Computed values

Task: estimate the DFT (LDA) result for AlIn2MgSr2 (No. 8) (remark: doubtful: it includes the strain energy of another functional's geometry).
Answer: ΔE_mix vs. Cm Sr2MgIn3 and Cm Sr2MgAl3 -8.468 meV per atom